First-principles data

crystal & space group & system & method & remark & result & experiment \\
\hline
ordered Ta$_{0.4}$Nb$_{0.6}$C & R$\bar{3}$m & under biaxial strain of +1% in the (0001) plane & LDA & - & calculated E$_{gap}$ 0.0 eV & - \\
TiWSSe$_{3}$ & P3m1 & - & PET-OMAD-S (machine-learned potential) & doubtful: it includes the strain energy of another functional's geometry & formation energy from the elements -0.9 eV per atom & - \\
ZB InAs & - & under uniaxial strain of -1% in the [111] direction & GGA-PBE & - & strain-induced change in total energy 0.678 meV/atom; tension-positive uniaxial stress -0.763 GPa & - \\
NbP (niobium phosphide) & I4$_{1}$md & - & r²SCAN & - & atomic volume 16 A^3/atom & - \\
MgCd$_{2}$ZnO$_{4}$ (magnesium cadmium zinc oxide) & Cm & - & B3LYP & - & calculated E$_{gap}$ 2.3 eV & - \\
KBaH3 & Pm-3m & - & GGA-PBEsol & - & atomic volume 20 A^3/atom & - \\
ordered Hf$_{0.75}$Zr$_{0.25}$Se$_{2}$ & - & two-dimensional structure & r²SCAN & - & calculated lowest direct bandgap 0.963 eV & - \\
ZrHf$_{3}$C$_{2}$N$_{2}$ & I4/mmm & under biaxial strain of -1.5% in the (001) plane & r²SCAN & - & ε$_{zz}$ (z normal to the (001) plane) 0.631 % & - \\
Nb$_{2}$Ti$_{3}$W$_{3}$N$_{8}$ (niobium titanium tungsten nitride) & P3m1 & under biaxial strain of +2% in the (0001) plane & r²SCAN & - & atomic volume 11 A^3/atom & - \\
MnCo3 & R-3m & - & GGA-PBEsol & - & crystal density 8.826 g/cm³; mean nearest-neighbour distance 2.416 Å; unit-cell edge length a 7.884 Å; c-axis length 2.430 Å; Co-site bond length averaged over the 8 nearest neighbours 2.419 Å & - \\
SnGe & P63mc & - & GGA-PBE & - & crystal density 5.331 g/cm³; mean nearest-neighbour distance 2.681 Å; unit-cell edge length a 4.374 Å; c-axis length 7.196 Å; Sn-site bond length averaged over the 4 nearest neighbours 2.685 Å & - \\
Bi$_{2}$Br$_{2}$ClI$_{3}$ & - & two-dimensional structure & GGA-PBE & - & formation energy from the elements -0.8 eV per atom & - \\
GaScP$_{2}$O$_{8}$ & P$\bar{4}$ & under biaxial strain of +2% in the (001) plane & PET-OMAD-S (machine-learned potential) & - & atomic volume 18 A^3/atom & - \\
GeSb$_{2}$STe$_{3}$ & - & two-dimensional structure, uniaxial ε = +0.8% along the shortest lattice translation & r²SCAN & - & calculated E$_{gap}$ 0.4 eV & - \\
Sc$_{2}$InAlO$_{6}$ (scandium indium aluminum oxide) & R3 & under biaxial strain of -2% in the (0001) plane & LDA & - & m$_{e}$* 0.56 m0 & - \\
MgZn2-type Ru$_{2}$Sc & - & - & GGA-PBEsol & - & atomic volume 16 A^3/atom & - \\
Co-Ag compound CoAg & P3m1 & under biaxial strain of -1.5% in the (0001) plane & optB88-vdW & - & N(E) within ~0.2 eV of E$_{F}$ 0.594 states/eV per atom; Fermi velocity averaged over the Fermi surface 4.705 10⁵ m/s; electron spin polarization in an energy window around E$_{F}$ -49.38 %; maximum site-projected spin moment 1.657 μB & - \\
HfSnO$_{4}$ (hafnium tin oxide) & P2/c & - & PET-OMat-S+D3(BJ) (machine-learned potential) & - & atomic volume 12 A^3/atom & - \\
InGaAl2O6 & Cm & -3% uniaxial strain along [100], other dimensions held & PBE+D3 & - & m$_{e}$* 0.28 m0 & - \\
GeSb$_{2}$SeTe$_{3}$ & - & two-dimensional structure, uniaxially strained in-plane by +2.4%, normal to a shortest lattice vector & GGA-PBEsol & - & strain-induced change in total energy 3.136 meV/atom & - \\
HfCrN$_{2}$ (hafnium chromium nitride) & P4/mmm & - & SevenNet-l3i5 (machine-learned potential) & without LO-TO splitting & ω$_{max}$(Γ) 474 cm⁻¹ & - \\
PbSiC$_{2}$ & P3m1 & with the lattice vectors of SnSiC$_{2}$ & GGA-PBE & - & calculated lowest direct bandgap 0.589 eV & - \\
W3MoS8 & P-6m2 & -1.5% biaxial strain in the (0001) plane & PBE+D3(BJ) & - & static dielectric constant ε$_{0}$ 12 & - \\
Mg$_{2}$GeSnN$_{4}$ & Pc & (001)-plane biaxial strain: +2%, cell clamped out of plane & GGA-PBE & - & calculated lowest direct bandgap 1.472 eV & - \\
Rh-Co-Pt compound RhCo$_{3}$Pt & R3m & under biaxial strain of +0.8% in the (0001) plane & GGA-PBEsol & - & net magnetization 1.2 μB per atom & - \\
HgCdSSe & P3m1 & - & r²SCAN & - & atomic volume 28 A^3/atom & - \\
Al$_{2}$NP & P$\bar{4}$m2 & - & RPBE & - & formation energy from the elements -0.7 eV per atom & - \\
Sr$_{2}$FeTaO$_{6}$ (strontium iron tantalum oxide) & P4/mmm & uniaxial strain ∥ [100]: +1.6%, transverse dimensions constant & GGA-PBEsol & - & net magnetization 0.4 μB per atom & - \\
ordered GaP$_{0.5}$As$_{0.5}$ & P$\bar{4}$m2 & under biaxial strain of +0.5% in the (100) plane & PW91 & - & m$_{e}$* 0.04 m0 & - \\
LaMnSi2 & Cmcm & -2% biaxial strain in the (010) plane & GGA-PBEsol & - & N(E) within ~0.2 eV of E$_{F}$ 0.406 states/eV per atom; electron spin polarization in an energy window around E$_{F}$ -8.41 %; maximum site-projected spin moment 1.789 μB; strain-induced change in total energy 10.63 meV/atom; average in-plane normal stress (+ tensile, − compressive) -4.892 GPa & unstrained LaMnSi2 (TbFeSi2 type, Cmcm): ordered moment = 2.07 μB (for Mn, neutron diffraction) \\
Mn-Fe-Pt-Ni compound Mn$_{2}$FePtNi$_{4}$ & Pmm2 & (010)-plane biaxial strain: +3%, cell clamped out of plane & GGA-PBEsol & doubtful & strain-induced change in total energy 23.90 meV/atom & - \\
Sc2GeSiO7 & Cm & +1.6% biaxial strain in the (001) plane & GGA-PBEsol & - & longest Si bond length in the first coordination shell 1.658 Å; ε$_{zz}$ (z normal to the (001) plane) -1.646 % & - \\